Computed values

F penetration into Mo(111), the most weakly bound atom of an adsorbed layer of 5.8 F atoms/nm² (3 per cell), with the others left on the surface, from its most stable site up to 2.15 Å deep to that 2.15 to 4.3 Å deep; BEEF-vdW on rescaled rev-vdW-DF2 geometries (remark: not checked against measurements); overall activation energy (no ZPE) 0.32 eV
hydroxylated (101) surface of α-cristobalite SiO₂, 4.9 OH nm⁻², all single silanols, reaction O-Ni(iPr-amd)* + N2H4 → O-Ni(NHNH2)* + HiPr-amd (co-reactant's ligand exchange; following O-H* + Ni(iPr-amd)2 → O-Ni(iPr-amd)* + HiPr-amd; the grafted Ni is bonded to one O and one OH of the surface; iPr-amd = N,N'-diisopropylacetamidinato), 1.63 nm² cell; ωB97M-V//r²SCAN+rVV10 (remark: r2SCAN+rVV10 missed its lab check on barriers; a higher saddle may lie on the way; a spin crossing wasn't calculated; the path ends above the lowest product, and the step's own rise may be far lower; the reference surface isn't in its lowest form; the reference surface relaxed to a lower form; the surface rearranged as it relaxed); ΔE‡_overall, largest rise from any state to a subsequent one, desorption step included 2.79 eV
inward diffusion of H at the Si-terminated Mo3Si(110) surface, the most weakly bound atom of an adsorbed layer of 10.3 H atoms/nm² (7 per cell), with the others left on the surface, from its most stable site on the surface to that up to 2.15 Å deep; r²SCAN+rVV10 on rescaled rev-vdW-DF2 geometries (remark: not checked against measurements; a lower route may have been missed); overall activation energy (no ZPE) 1.11 eV
(011̄2) InF₃ surface, ligand transfer F* + Ga(CH3)3 → CH3* + GaF(CH3)2, which hands CH3 to a top In atom (originally bonded to 6 F), 1.17 nm² cell; rev-vdW-DF2//r²SCAN+rVV10 (remark: r2SCAN+rVV10 missed its lab check on barriers; a higher saddle may lie on the way; a ligand has nearly transferred in the adsorbed state; a more strongly bound state lies off this path; the barrier may be largely the molecule's release from another site; the saddle may be that of another motion); max_(i<j) (Ej − Ei) along the reaction path, including desorption 1.26 eV